F occupying the oxygen site in a-InGaZnO$_4$, on a threefold-coordinated O site with Ga (1.83, 1.85 Å) and Zn (1.96 Å) neighbors in the pristine host by DD-PBE0 (remark: a learned potential made the glass; not checked against measurements; one site in one model; includes a lasting rearrangement of the glass) → Fermi level, counted upwards from the conduction band minimum, at which the ion takes two electrons and parts into a neutral O vacancy and a distant ion (charge +1) -0.09 eV